| Formula | Symmetry | System | Theory | r_min(Si–Se), charge state q = +4 [Å] | off-center displacement of Si (charge state +4) [Å] | r_min(Si–Zn), charge state q = +2 [Å] | off-center displacement of Si (charge state +2) [Å] | r_min(Si–Zn), charge state q = 0 [Å] | off-center displacement of Si (charge state 0) [Å] |
|---|---|---|---|---|---|---|---|---|---|
| Zn7MgSe8 | F-43m | Si_{Se} center, ordered alloy, 16e, Zn×4 at 2.47 Å on average | DD-RSH-CAM | 2.40 | 2.10 | 2.35 | 1.52 | 2.38 | 0.12 |